When a neutral N vacancy (site 2 of 6) in InGaN2 (P3m1) (36-atom cell) is calculated with PBEsol, the average nearest-neighbor outward relaxation at the defect site is -0.064 angstrom and the maximum host-atom displacement is 0.196 angstrom.

We ran LDA on neutral V_Ba in Ba₂O₆SnTi (Fm3̄m, No. 225) (cell size N_atoms = 30) and found that its average nearest-neighbor outward relaxation at the defect site is 0.049 angstrom and its maximum host-atom displacement is 0.080 angstrom.

When neutral V_Se in MoSeTe (P6̄m2, No. 187) (cell size N_atoms = 24) is calculated with rev-vdW-DF2, the average nearest-neighbor outward relaxation at the defect site is -0.023 angstrom and the maximum host-atom displacement is 0.039 angstrom.

When neutral V_Mg (site 3 of 3) in Mg₅Se₂Te₃ (C2/m, No. 12) (cell size N_atoms = 40) is calculated with r2SCAN, the average nearest-neighbor outward relaxation at the defect site is 0.068 angstrom and the maximum host-atom displacement is 0.123 angstrom.

We ran PBE on neutral S_P in NbPS (Immm, No. 71) (cell size N_atoms = 30) and found that its average nearest-neighbor outward relaxation at the defect site is 0.031 angstrom and its maximum host-atom displacement is 0.111 angstrom.

When neutral Ge_Si in GeSiSn₂ (P3m1, No. 156) (cell size N_atoms = 36) is calculated with PBE, the average nearest-neighbor outward relaxation at the defect site is 0.059 angstrom and the maximum host-atom displacement is 0.064 angstrom.

When neutral V_Se (site 2 of 3) in Pt₂SSe₃ (P3̄m1, No. 164) (cell size N_atoms = 36) is calculated with PBE+D3(BJ), the average nearest-neighbor outward relaxation at the defect site is -0.032 angstrom and the maximum host-atom displacement is 0.088 angstrom.

We ran PBE on neutral Al_In in Al₃Ga₂InN₆ (P3m1, No. 156) (cell size N_atoms = 48) and found that its average nearest-neighbor outward relaxation at the defect site is -0.195 angstrom and its maximum host-atom displacement is 0.246 angstrom.